With RPBE//rev-vdW-DF2, we obtain for the reaction Ru(chd)(CO)* → Ru(chd)* + CO* on Ru(0001) (chd: 1,3-cyclohexadiene) (remark: the top lies below the separated reactants or products) an activation energy (Ea) relative to the adsorbed reactant state of -0.20 eV.

Calculations on Si(CH3)3(OH)(a) → Si(CH3)3(a) + OH(a) on the molybdenum (110) surface with rev-vdW-DF2 (remark: this method missed its lab check) yield an activation energy (Ea) relative to the adsorbed reactant state of 0.51 eV and an apparent activation energy relative to the gas-phase reactant of -0.50 eV.

With optB88-vdW//rev-vdW-DF2, we obtain for the reaction Rh(CH2CHCH)(CO)2* → Rh(CO)2* + CH2CHCH* on Rh(111) (remark: the same calculation in rev-vdW-DF2 missed its lab check; DFT didn't follow the whole path) an activation energy (Ea) relative to the adsorbed reactant state of 0.65 eV.

With optB88-vdW//rev-vdW-DF2, we obtain for the reaction Mo(cyclo[CCHCHCHCHCH])(C6H6)* → Mo(C6H6)* + cyclo[CCHCHCHCHCH]* on Si-terminated tetragonal MoSi2(112) (remark: the same calculation in rev-vdW-DF2 missed its lab check; the path may rise further; only an estimate, as no saddle converged) an activation energy (Ea) relative to the adsorbed reactant state of 0.67 eV.

Calculations on SiCl3CH2CHCH2* → CH2CHCH2* + SiCl3* on Si-terminated CoSi2(111) with RPBE//rev-vdW-DF2 (remark: the reactant is unbound in this method, so this means little) yield an activation energy (Ea) relative to the adsorbed reactant state of 1.53 eV.

With RPBE//rev-vdW-DF2, we obtain for Ir(CH2CHCH2)(CH2CHCH)(a) → Ir(CH2CHCH2)(a) + CH2CHCH(a) on the iridium (211) surface an activation energy (Ea) relative to the adsorbed reactant state of 0.41 eV.

With r²SCAN+rVV10//rev-vdW-DF2, we obtain for WOF4* dissociation to WF4* + O* at the (110) surface of tungsten (remark: the same calculation in rev-vdW-DF2 missed its lab check) an activation energy (Ea) relative to the adsorbed reactant state of 0.08 eV and an apparent activation energy relative to the gas-phase reactant of -3.31 eV.

Calculations on the cleavage of adsorbed SiCl2F into adsorbed SiClF and one Cl adatom on the Si-terminated (021) face of TiSi2 in the C49 structure (lattice constants ordered a < c < b) with optB88-vdW//rev-vdW-DF2 (remark: the same calculation in rev-vdW-DF2 missed its lab check; the barrier may be too low, as DFT didn't follow the whole path) yield an activation energy (Ea) relative to the adsorbed reactant state of 0.52 eV.

Calculations on the reaction Al(CH3CH(CH3)O)(CH3)* → Al(CH3)* + CH3CH(CH3)O* on Al-terminated γ-TiAl(110) with r²SCAN+rVV10//rev-vdW-DF2 (remark: the same calculation in rev-vdW-DF2 missed its lab check; the slab's lower magnetic state isn't used) yield an activation energy (Ea) relative to the adsorbed reactant state of 0.64 eV.

With RPBE//rev-vdW-DF2, we obtain for the reaction CH3C(N)NCHO* → CH3C(N)NCO* + H* on Cu(111) an activation energy (Ea) relative to the adsorbed reactant state of 0.91 eV.

With r²SCAN+rVV10//rev-vdW-DF2, we obtain for the decomposition of chemisorbed or physisorbed CH3NHCH2 to surface-bound CH3NHCH and H on Al/Co-terminated CoAl(110) (remark: the same calculation in rev-vdW-DF2 missed its lab check; the slab's lower magnetic state isn't used) an activation energy (Ea) relative to the adsorbed reactant state of 0.26 eV.

With RPBE//rev-vdW-DF2, we obtain for the reaction Mo((CH3)3CN)* → Mo(CH3C(CH2)(CH3)N)* + H* on Si-terminated Mo5Si3(110) an activation energy (Ea) relative to the adsorbed reactant state of 1.97 eV.